formula & symmetry & system & theory & remark & result \\
\hline
isolated S⁰–W⁰ atom pair & - & spin-polarized (unrestricted), lowest state found & scalar-relativistic LDA & unlike r2SCAN's & net unpaired electron count at an internuclear distance of 2 Å 2 \\
octafluorocyclobutane adsorbed on Si(100)-(2×1), with one Cl on each dimer atom & - & molecularly adsorbed at 0.85 per nm² & rev-vdW-DF2//r2SCAN+rVV10 & not checked against measurements & ΔE$_{ads}$ (negative means binding) -0.19 eV \\
180° polarization domain wall on the (010) plane of orthorhombic HfO$_2$ (space group No. 29, Pca2_1) & - & with the tetragonal pattern reversed and the polar layers in register, which is locally Pbca, strained across the polar axis by 0% along a and +1.5% along b & r2SCAN+rVV10 & not checked against measurements & DW energy -23.4 mJ/m²; activation energy for concerted one-step motion of the full wall with oxygen crossing the cation plane 250.4 mJ/m²; polarization difference across the wall, with oxygen crossing the cation plane 136.8 μC/cm2; excess length normal to the domain wall -3 pm \\
a-In–Ga–Zn–O with cation ratio In:Ga:Zn = 4:2:3 & - & In atom (with a share of the trapped electrons; neighbours O at 2.13, 2.15, 2.16 and 2.37 Å; nearest metal Zn at 2.78 Å; 2.76 Å from the defect) at an O vacancy holding one H (charge -1; as H on metal; the missing O was bonded to 2 In and 2 Zn; nearest metals In at 2.1 Å, Zn at 2.2 Å, Zn at 2.3 Å, In at 2.4 Å and In at 2.8 Å) & DFT-r2SCAN & a learned potential made the glass; it may ionize in a larger cell; metals trap two of the electrons, and in HSE06 such forms are almost never as stable as charge +1 & additional s electron count in the atom's sphere compared with its defect-free value 0.08 \\
polar Pca2₁ phase of ZrO$_2$ with 12.5 cat.% Nb and N on 6.25% of anion sites & - & mechanically free, single SQS configuration Zr$_{28}$Nb$_4$O$_{60}$N$_4$, uniform polarization flip, spacer layers turn polar and polar layers turn into spacers & DFT-r2SCAN & the same calculation in r2SCAN+rVV10 missed its lab check; real films switch at far lower fields & intrinsic coercive field from the maximum slope of the switching path, forward 9.6 MV/cm; intrinsic coercive field from max. dE/dP along the path, backward switching 6.9 MV/cm \\
isolated slab with 8 metal-atom layers built from bulk P42/nmc ZrO$_2$ in the (001) orientation & - & indices based on a 3.6 × 3.6 × 5.2 Å unit cell, F substituted for 2 O per 26 Å² on each face, 2 F per O removed & PBEsol on r2SCAN+rVV10 geometries & not checked against measurements; the film left that phase as it relaxed, and what it became depends on the search & slab excess energy over the bulk crystal and isolated HF and H$_2$O at 0 K, divided by the combined area of both faces -1.167 J/m²; E − E$_{ref}$ (ref.: bulk monoclinic P21/c with isolated HF and H$_2$O at 0 K) -156.7 meV per cation; total-energy change per oxygen atom of the bare film replaced by 2 F, with uptake of HF and release of H$_2$O (exothermic if negative) -2.034 eV; absolute vacuum-level difference between the two surfaces 0.01 eV \\
CH$_3$OH(ads) → CH$_3$O(ads) + H(ads) on Ru(0001) at a PhEt precoverage of 1.3 nm⁻² & - & 1.59 nm² cell, PhEt: ethylbenzene & harmonic transition-state theory on r2SCAN+rVV10//rev-vdW-DF2 & the same calculation in rev-vdW-DF2 missed its lab check on clean surfaces' barriers & log10 k$_f$(200 °C) in s⁻¹ 8.4; log10 k$_f$(300 °C) in s⁻¹ 9.2; log10 k$_f$(400 °C) in s⁻¹ 9.7; log10 of the reverse rate constant in s⁻¹ at 300 °C, per site at unit coverages 2.8 \\
Cl substituting for Cu at the coincidence interface of Al-terminated θ-CuAl2(001) with two sheets of graphene & - & most stable site, one solute atom per 1.08 nm², matched at 3:20 surface cells, rotated by 15°, graphene strained by 3.5% and -0.4% & r2SCAN+rVV10 & an idealized interface, with no sites tried inside the graphene & solute-to-nearest-Al distance for the Cl solute 2.34 Å; solute-to-nearest-C distance for the Cl solute 2.94 Å; Cl solute Voronoi volume 21.9 Å³ \\
gaseous C4H3F4 (SMILES F[C]1CC(F)C1(F)F) & - & - & ωB97M-V//ωB97X-D3(BJ) & not checked against measurements & adiabatic electron affinity (AEA) 1.52 eV \\
reaction 3 Ir(C2H4)2Cp(g) + 5 SiH3CH3(g) → Ir3Si5(s) + 3 CpH(g) + 17/2 C2H4(g) + 17/2 H2(g) & - & - & ωB97M-V with measured sublimation enthalpies and rev-vdW-DF2's formation energy of the solid & this method missed its lab check & ΔH$_r$ at 298 K -0.83 eV \\
gas-phase insertion pathway from MoOCl$_4$ + SiF$_2$ to MoO(SiClF$_2$)Cl$_3$ & - & - & CCSD(T)//ωB97X-D3(BJ) & the same calculation in ωB97M-V missed its lab check on transition metals' reaction enthalpies & enthalpy of reaction at 298 K -195.3 kJ/mol \\
β-Si$_3$N$_4$ & P6$_3$/m & Se$_{N}$ center, N site with Si coordination number 3 and average bond distance 1.74 Å, supercell moment 0 μB for charge -1, 1 μB for charge -2, metastable atomic arrangement for charge -1 & r2SCAN + one-dimensional multiphonon theory with HSE06 coupling & it has rearranged away from the named sites; one charge is never the lowest (negative U); from an extrapolated curve; such values missed their lab check badly, and real capture can be far faster & direct nonradiative multiphonon electron capture cross section at room temperature, initial charge state -1 2.2e-17 cm² \\
polar orthorhombic (Pca21) ZrO2 with Dy on 18.8% of the cation sites and compensating vacancies on 4.69% of the O sites & - & stress-free, one quasi-random Zr26Dy6O61 cell & r2SCAN+rVV10 & the polar phase is strongly distorted; a more distorted form of the stress-free polar phase is lower & average low-frequency dielectric constant at constant strain 28.5; ε$_{11}$^S (static, a = long axis) 23.1; strain-clamped static dielectric constant ε$_{bb}$ 26.5; ε$_{cc}$(0) at fixed strain, c being the polar axis 36.0 \\
W(cyclo[CCHCHCHCH])Cp adsorbed on W(110) & - & - & optB88-vdW//rev-vdW-DF2 & the same calculation in rev-vdW-DF2 missed its lab check & E$_f$ [reference phases: W(s), CH$_4$(g), H$_2$(g)] 8.37 eV \\
the reaction CH3CO* → CH3* + CO* on Mo(321) & - & - & rev-vdW-DF2 & not checked against measurements & energy of reaction with all species adsorbed separately -0.41 eV \\
the gas-phase ligand exchange ScBr3 + Al(CH3)3 → Sc(CH3)Br2 + Al(CH3)2Br & - & - & collision-limit rate theory on r2SCAN-D4//ωB97X-D3(BJ) & not checked against measurements; no saddle was found, and the real rate may be far lower; the pair may be trapped as a complex & upper bound on log10(k$_∞$/cm³ molecule⁻¹ s⁻¹) at 100 °C -14.8; upper bound on log10(k$_∞$/cm³ molecule⁻¹ s⁻¹) at 200 °C -13.3; upper bound on log10(k$_∞$/cm³ molecule⁻¹ s⁻¹) at 300 °C -12.4; upper bound on log10(k$_∞$/cm³ molecule⁻¹ s⁻¹) at 400 °C -11.7 \\
α-Al$_2$O$_3$ & - & Re$_{Al}$ center & r2SCAN with HSE06 band edges & such peaks were too low in GaN & peak emission energy E$_{em}$ for hole capture at charge 0 (if radiative) 3.72 eV \\
zinc-blende-type AlN alloyed with Mg and Ta at cation fractions of 16.7% and 8.33%, respectively & - & cell and ions relaxed to zero stress, single Al$_{36}$Mg$_8$Ta$_4$N$_{48}$ SQS cell & r2SCAN+rVV10 & not checked against measurements & energy difference from the wurtzite phase, E − E$_{wurtzite}$ 120.8 meV per formula unit \\
OH-terminated amorphous Ta$_2$O$_5$ (4.7 OH nm⁻²) & - & HfCl4 adsorbed on a full inhibitor layer of butylphosphonic acid (bound by BuPO3H2 + OH* → PC4H10O3* + H2O; 4.7 per nm²), 1.27 nm² slab cell, gas phase at 10 Pa & transition-state theory on optB88-vdW//r2SCAN+rVV10 & not checked against measurements; one patch of a glass that a learned potential made; the slab has a lower form; with estimated vibrations & log10(θ) at adsorption-desorption equilibrium for the intact molecule, 250 °C, reactions ignored -7.1 \\
gas-phase reaction Y(Me-amd)3 → Y(Me-amd)2 + Me-amd & - & Me-amd: N,N'-dimethylacetamidinato & a collision-limit estimate on ωB97M(2)//PBE0-D3(BJ) & not checked against measurements & log10 of an upper bound on the high-pressure rate constant in s⁻¹ at 200 °C -33.0; log10 of an upper bound on the high-pressure rate constant in s⁻¹ at 300 °C -23.7; log10 of an upper bound on the high-pressure rate constant in s⁻¹ at 400 °C -17.2 \\
wurtzite AlN with Sr on 25% of the cation sites and Ti on 25% of the cation sites & - & stress-free, one quasi-random Al24Sr12Ti12N48 cell & DFT-HSE06 & this method missed its lab check & calculated E$_g$ (counting any defect levels) 2.44 eV \\
cleavage of the Si–N bond by H$_3$PO$_4$ in water for the Si(OH)$_3$-N(CH$_3$)$_2$ cluster model of SiCN & - & associative attack at 1 molar etchant, with 3 more water molecules included explicitly & B3LYP-D4/C-PCM & this method missed its lab check; ωB97M-V's Si-N barriers are far below those from measured etch rates & free-energy increase ΔG at 25 °C between the two states identified by ωB97M-V as setting the barrier 19.0 kJ/mol \\
Al3Ti & I4/mmm & jump of one host Al atom into a neighboring Al vacancy, 2.71 Å jump with fractional vector -0.5, -0.5, 0, from the 4d Al site to an equivalent one, D022 structure & LAK + a wind-force scattering model & the same calculation in r2SCAN missed its lab check; the scattering model may not suit this case; its sign is often wrong in transition metals & electromigration wind-force coefficient K, Z*$_{wind}$ × ρ, with j parallel to the jump vector (negative = force in the direction of electron flow) -129 micro-ohm cm \\
monoclinic InGaZnO$_4$ & P2/m & Va$_{Zn}$-Va$_{Zn}$ associate, Ga and Zn ordered in rows, charge -1, spin 1/2, about C1 symmetry, nucleus: Ga with 4 O at 1.83 to 1.88 Å, 3.96 Å from the atom with the most spin & DFT-HSE06 & - & ⁶⁹Ga nuclear quadrupole coupling eQV_zz/h -24.4 MHz; asymmetry parameter η 0.59; Voronoi spin population of the atom 0.000 electrons \\